Calculated properties

Q: What does HSEsol give for a (010) slab of orthorhombic titanium orthosilicate (space group Cmmm) (9.5 Å thick film)?
A: The ionization potential is 8.47 eV.

Task: estimate the GGA-PBEsol result for cubic CoCuAl (space group F-43m).
Answer: volume 13.7 Å³ per atom

Task: estimate the DFT-LDA result for the (10-10) surface of wurtzite ZnS (space group P63mc) (9.7 Å film).
Answer: theoretical smallest direct gap 2.272 eV
Experimentally, bulk ZnS (2H, P63mc) has a band gap of 3.91 eV (2 K, gap at Gamma).

Q: What does revPBE give for a (110) slab of monoclinic ordered Sn₀.₅Ge₀.₂₅Si₀.₂₅ (space group C2/m) (film thickness: 18.3 Å, termination: H)?
A: The ionization potential is 4.34 eV.

Task: estimate the GGA-PBEsol result for a (11-20) slab of hexagonal diamond silicon (film thickness: 5.7 Å, termination: H).
Answer: surface energy relative to the bulk and H2 molecules 0.195 J/m²

Q: What does rev-vdW-DF2 give for a (11-20) slab of hexagonal molybdenum phosphide (9.6 Å thick film)?
A: The work function is 4.79 eV.

Q: What does PW91 give for rhombohedral ordered PdTe₀.₇₅S₁.₂₅ (space group R3) (remark: doubtful: it includes the strain energy of another functional's geometry)?
A: The energy of formation is -0.19 eV per atom.

Q: What does r²SCAN give for Mg3HgZn4S8 (space group R3m)?
A: The hole mass (harmonic mean over directions) is 0.469 m_e and the energy of mixing from HgZnS2 and MgZnS2 in the R3m structure is -0.105 meV/atom.

Task: estimate the PBE+D3(BJ) result for a freestanding sheet of monoclinic CaCdBr₄ (space group C2/m) (1 ML).
Answer: ionization potential 7.38 eV

Q: What does GGA-PBEsol give for the (010) surface of NbV (space group Cmmm) (4.6 Å film)?
A: The density of states within about 0.2 eV of the Fermi level is 1.478 states/eV per atom.

Q: What does GGA-PBE give for the (100) surface of NbW (space group Cmmm) (4.8 Å film)?
A: The theoretical band gap is 0.00 eV.

Task: estimate the PET-MAD-S 1.6 (machine-learned potential) result for substitutional Zn on the Al site (ZnAl) (site 2 of 2) in trigonal ordered Ga₀.₅Al₀.₅N (space group P3m1) (substituted fraction x = 1/8).
Answer: substitution energy 4.05 eV